First-principles data

tetragonal HfZnCu2Te4 (space group P-42m); r2SCAN+rVV10; crystallographic density Dx: 6.71 g cm⁻³; E_compound − E_competing phases: 50 meV per atom; E_coh: 3.82 eV atom⁻¹
monoclinic BaTeF (space group P2_1/c); r²SCAN; crystallographic density Dx: 5.18 g cm⁻³; E_coh: 4.42 eV atom⁻¹